Computed values

We ran GGA-PBEsol on PbZr₃O₄F₆ (Fm3̄m, cubic) (at 12 gigapascals) and found that its cell volume per atom is 11 A^3/atom.

We ran optB88-vdW on Pb4S2SeTe (Pm) (remark: without LO-TO splitting) and found that its ω_max(Γ) is 208 cm⁻¹.

When cubic perovskite CaTiO₃ is calculated with GGA-PBEsol, the lowest zone-center optical phonon frequency (negative if imaginary) is -136.0 cm⁻¹.

We ran GGA-PBE on WO₂ (P2₁/c, monoclinic) and found that its average DOS within approximately ±0.4 eV of the Fermi level is 0.237 states/eV per atom.